Computed values

Nb₃WB₄ (space group Amm2) was studied in r2SCAN meta-GGA, where its net magnetization equals 0.0 Bohr magnetons per atom.
HfCu₂ (space group P6/mmm) was studied in r2SCAN meta-GGA, where its net magnetization equals 0.0 Bohr magnetons per atom.
Within r²SCAN+U, CaCdCo₆F₁₆ (space group I422) is found to have a net magnetization of 0.2 Bohr magnetons per atom.
SnIr₂O₆ (space group Pmma) was studied in r2SCAN meta-GGA (remark: the magnetic order is undecided), where its net magnetization equals 0.0 Bohr magnetons per atom.